{"compound": "Sc5Ga3", "space_group": "P63/mcm, #193", "measured": "a = 8.067, c = 6.036 Å (Si3Mn5 type)", "method": "HSEsol", "cell parameter a [Å]": 8.019, "unit cell dimension c [Å]": 5.914}